compound & system & theory & shortest adsorbate–surface O–Zr distance [Å] & shortest adsorbate–surface Si–O distance [Å] & largest change in Si–O bond distance upon adsorption [Å] & largest change in C–O bond distance upon adsorption [Å] \\
\hline
Si(OEt)4 adsorbed on bare monoclinic ZrO2(-111) & coverage 0.75 per nm², intact & r2SCAN+rVV10 & 2.26 & 1.74 & 0.118 & 0.020 \\